Simulation summary

PET-OMat-S (machine-learned potential) gives NbMoN2 [P-3m1] an average volume per atom of 10.6 A^3/atom.